Calculated properties

compound; symmetry; system; functional; result
RuRh3; P-6m2, hexagonal; -; HSE06; "electronic density of states near the Fermi level (within about 0.2 eV) 1.071 states/eV per atom; average Fermi velocity 4.900 10⁵ m/s"
AuBiOTe; Cmme, orthorhombic; 4.5 GPa; vdW-DF3-opt1; electronic density of states near the Fermi level (within about 0.2 eV) 0.019 states/eV per atom
KAg2SbSe4; I-42m; +1% biaxial strain in the (100) plane; LDA; electronic density of states near the Fermi level (within about 0.2 eV) 0.022 states/eV per atom
V2AuCu; P4mm, tetragonal; -; rev-vdW-DF2; "electronic density of states near the Fermi level (within about 0.2 eV) 1.208 states/eV per atom; average Fermi velocity 2.303 10⁵ m/s"